DFT results

When a neutral Ir-on-Mg antisite in MgTiIrRh in F-43m (32-atom cell, from the pure elements) is calculated with DFT (r2SCAN), the defect formation energy is 2.51 eV.

When Ba3Nb2O9Sr in P-3m1, trigonal is calculated with MGGAC, the calculated widest gap near the Fermi level is 3.612 eV and the calculated gap between filled and empty levels is 3.612 eV.

When a (110) film of Ti4CuZn (about 10 Å thick) is calculated with hybrid DFT (HSE06) (remark: doubtful: the cells may be in different spin or electronic states, so their differences needn't come from the stated change), the work function is 4.29 eV.

We ran DFT (PBEsol) on Ge substituting for Si in Y2Pd5Si2 in P4/mmm (1 in 8) and found that its density of states within about 0.4 eV of the Fermi level is 0.349 states/eV per atom.

When La4Zr3ScBi2Sb2 in C2 is calculated with DFT (PBEsol) (remark: doubtful: the cell and its end members may not have kept one structure), the energy of mixing from La2Sc2BiSb and La2Zr2BiSb in the I4mm structure is 14.27 meV/atom.

When a (100)-cut slab of Mg3Si2 (around 8 angstroms thick, outermost magnesium swapped out for zinc) is calculated with DFT (PBEsol), the work function is 3.88 eV.

We ran r²SCAN+D3(BJ) on C2TcU in Pnma, orthorhombic and found that its energy of formation is -0.28 eV/atom.

When neutral V_Y (next to 2 Ge, 1 S and 3 Se) in Ge2SSe3Y6 in P-1, triclinic (36-atom host supercell, chemical potentials taken from the elemental phases) is calculated with MACE-MPA-0 (machine-learned potential), the defect formation energy is 2.80 eV.

When B2FeNi(010) in P21/m, monoclinic (7.5-Å-thick slab) is calculated with DFT (PBEsol), the net moment is 0.07 μB/atom.

We ran DFT (PBEsol) on the (10-10) surface of V3Mo3Sb2 in R32 (6.1 Å film) and found that its work function is 4.18 eV.

We ran DFT (r2SCAN) on Cd_Hg in HgS3Zn2 in Pmm2, orthorhombic (with 25% cadmium) and found that its calculated widest gap near the Fermi level is 1.461 eV and its calculated gap between filled and empty levels is 1.461 eV.

When In substituting for Al in PuCoAl in P-62m (16.7% In) is calculated with rVV10 (remark: doubtful), the density of states within about 0.4 eV of the Fermi level is 2.007 states/eV per atom, the spin polarisation near the Fermi level is 64.36 %, the net spin moment of the cell is 26.92 μB and the largest spin moment on one atom is 4.869 μB.